crystal  space group  case  functional  nearest-neighbor distance of Cr at the dislocation core [Å]  Löwdin charge on Cr at the dislocation core [e]  core-centre distance of the minimum-energy site [Å]  excess Voronoi volume of the lowest-energy site, evaluated in the undecorated dislocation core [%]
tantalum metal (Ta)  Im-3m  chromium replacing tantalum at the pure screw (1/2)⟨111⟩ dislocation, b = 1/2⟨111⟩, ξ ∥ ⟨111⟩, defect repeated periodically every 8.5 Å along the line  PBEsol  2.65  0.34  3.0  0.6